First-principles data

hexagonal Au2InBi2 intermetallic (space group P63/mmc, #194), at 2 GPa / BLYP / density of electronic states g(E) within roughly 0.2 eV on either side of the Fermi level 0.360 states/eV per atom
orthorhombic Cr3Fe3Ga2 intermetallic (space group Pmmm, #47) / r2SCAN meta-GGA (remark: doubtful) / density of electronic states g(E) within roughly 0.2 eV on either side of the Fermi level 0.581 states/eV per atom / spin polarisation in the vicinity of the Fermi level -33.51 % / maximum atom-resolved spin moment 2.589 μB
TiPdAu (space group I4mm), -1% uniaxial strain along [110] / r2SCAN meta-GGA / density of electronic states g(E) within roughly 0.2 eV on either side of the Fermi level 0.454 states/eV per atom / average band velocity magnitude at E_F 4.133 10⁵ m/s / strain energy 1.363 meV/atom / σ_uniaxial (tensile > 0) -2.485 GPa
NbRu5Al4 (space group P4/mmm) / LAK / density of electronic states g(E) within roughly 0.2 eV on either side of the Fermi level 0.573 states/eV per atom
cubic YRu intermetallic (space group Pm-3m, #221) / DFT (PBEsol) / density of electronic states g(E) within roughly 0.2 eV on either side of the Fermi level 0.894 states/eV per atom / average band velocity magnitude at E_F 5.428 10⁵ m/s / G_H 50.59 GPa / VRH Young's modulus 133.6 GPa / elastic modulus C11 219.5 GPa / elastic modulus C12 76.47 GPa
fcc palladium / DFT (PBEsol) / density of electronic states g(E) within roughly 0.2 eV on either side of the Fermi level 2.226 states/eV per atom / average band velocity magnitude at E_F 2.979 10⁵ m/s / G_H 52.87 GPa / VRH Young's modulus 146.1 GPa / elastic modulus C11 245.5 GPa / elastic modulus C12 185.2 GPa [observed: shear modulus = 43 GPa (polycrystal), Young's modulus = 115 GPa, C11 = 234 GPa, C12 = 176.04 GPa (single crystal, 300 K)]
tetragonal Co4Pt5Cu intermetallic (space group P4/mmm, #123), +3% biaxial strain in the (001) plane, other dimensions held / GAM / density of electronic states g(E) within roughly 0.2 eV on either side of the Fermi level 1.118 states/eV per atom / spin polarisation in the vicinity of the Fermi level -74.33 % / maximum atom-resolved spin moment 2.144 μB
tetragonal UPd5Al2 intermetallic (space group I4/mmm, #139), +2.25% biaxial strain in the (110) plane, other dimensions held / DFT (PBEsol) / density of electronic states g(E) within roughly 0.2 eV on either side of the Fermi level 1.154 states/eV per atom / spin polarisation in the vicinity of the Fermi level 79.35 % / maximum atom-resolved spin moment 1.976 μB / strain energy 16.89 meV/atom / average in-plane stress (tensile positive) 7.294 GPa
tetragonal Au8Ag intermetallic (space group I4/mmm, #139), +1% uniaxial strain along [110] / DFT-LDA (remark: doubtful) / density of electronic states g(E) within roughly 0.2 eV on either side of the Fermi level 0.249 states/eV per atom
tetragonal HfTiAg intermetallic (space group P4/nmm, #129) / WC / density of electronic states g(E) within roughly 0.2 eV on either side of the Fermi level 1.040 states/eV per atom
Mg3LaSc2 (space group P4/mmm) / r2SCAN meta-GGA / density of electronic states g(E) within roughly 0.2 eV on either side of the Fermi level 1.005 states/eV per atom
cubic PtCo2 intermetallic (space group Fd-3m, #227), spins parallel / DFT-LDA / density of electronic states g(E) within roughly 0.2 eV on either side of the Fermi level 1.431 states/eV per atom / spin polarisation in the vicinity of the Fermi level -82.51 % / maximum atom-resolved spin moment 1.780 μB
cubic barium hafnium molybdenum oxide (Ba2HfMoO6) (space group Fm-3m, #225) / rMS-RPBEl (remark: doubtful: a missing or small moment may come from starting with too little spin, or none) / density of electronic states g(E) within roughly 0.2 eV on either side of the Fermi level 0.469 states/eV per atom
L12 Ir3Ti, at 2 GPa / WC / density of electronic states g(E) within roughly 0.2 eV on either side of the Fermi level 0.688 states/eV per atom / average band velocity magnitude at E_F 4.835 10⁵ m/s
rhombohedral molybdenum vanadium carbide (Mo2V2C3) (space group R3m, #160) / SCAN+rVV10 / density of electronic states g(E) within roughly 0.2 eV on either side of the Fermi level 0.572 states/eV per atom
tetragonal strontium technetium oxide (Sr2TcO4) (space group I4/mmm, #139) / DFT-LDA / density of electronic states g(E) within roughly 0.2 eV on either side of the Fermi level 0.302 states/eV per atom
rhombohedral Ni2CuIn4 intermetallic (space group R-3m, #166), on the lattice of Ni2AuIn4 / HSE06 hybrid DFT / density of electronic states g(E) within roughly 0.2 eV on either side of the Fermi level 0.377 states/eV per atom
Rh8Cu (space group I4/mmm) / r2SCAN meta-GGA / density of electronic states g(E) within roughly 0.2 eV on either side of the Fermi level 1.643 states/eV per atom
orthorhombic vanadium niobium tungsten silicide (VNb2WSi4) (space group Pmmm, #47), at 12 GPa / vdW-DF-cx / density of electronic states g(E) within roughly 0.2 eV on either side of the Fermi level 0.576 states/eV per atom
MoPtGa (space group Cmmm), on the lattice of MoPtAl / HISS+SOC (remark: doubtful: it relaxed to a cell whose proportions differ from the given one's by over 8%) / density of electronic states g(E) within roughly 0.2 eV on either side of the Fermi level 0.240 states/eV per atom
hexagonal Pt2In intermetallic (space group P63/mmc, #194), -1% biaxial strain in the (0001) plane / WC / density of electronic states g(E) within roughly 0.2 eV on either side of the Fermi level 0.287 states/eV per atom / strain energy 4.607 meV/atom / average in-plane stress (tensile positive) -4.426 GPa
monoclinic FeMnNi3Pd2Pt (space group Pm, #6), at 6 GPa / r2SCAN meta-GGA / density of electronic states g(E) within roughly 0.2 eV on either side of the Fermi level 0.715 states/eV per atom / spin polarisation in the vicinity of the Fermi level -58.93 % / maximum atom-resolved spin moment 3.726 μB
Sr2TiBiO6 (space group R-3) / N12-SX / density of electronic states g(E) within roughly 0.2 eV on either side of the Fermi level 0.184 states/eV per atom
rhombohedral CNVZr (space group R3m, #160), -1% uniaxial strain along [0001] / r2SCAN meta-GGA / density of electronic states g(E) within roughly 0.2 eV on either side of the Fermi level 0.445 states/eV per atom / average band velocity magnitude at E_F 4.071 10⁵ m/s / strain energy 1.444 meV/atom / σ_uniaxial (tensile > 0) -4.253 GPa